Simulation summary

r²SCAN gives orthorhombic Ce₂ZrSe₅ in Pnma a VB effective density of states at 300 K of 4.3e+20 cm⁻³, an E(VB) − E(VB−1) in the spin channel of the valence-band maximum of 0.00 eV and a ΔE to VB top of opposite spin of 0.36 eV.
r2SCAN+rVV10 gives orthorhombic Ca₂Zn₃Bi₄ in Cmce an electron occupation of the 3d subshell per zinc atom of 10, a centroid of the occupied Zn 3d PDOS (EF = 0) of -7.48 eV, an electron occupation of the 6s subshell per bismuth atom of 1.9, a centroid of the occupied Bi 6s PDOS (EF = 0) of -10.93 eV, an electron occupation of the 6p subshell per bismuth atom of 4.3 and a centroid of the occupied Bi 6p PDOS (EF = 0) of -2.49 eV.
r²SCAN gives monoclinic Yb₂P₂O₇ in C2/m a calculated minimum direct band gap of 0.16 eV and a calculated electronic band gap Eg with SOC included of 0.00 eV.
r²SCAN gives ScAlF6 in R-3 an average volume per atom of 13 Å3/atom.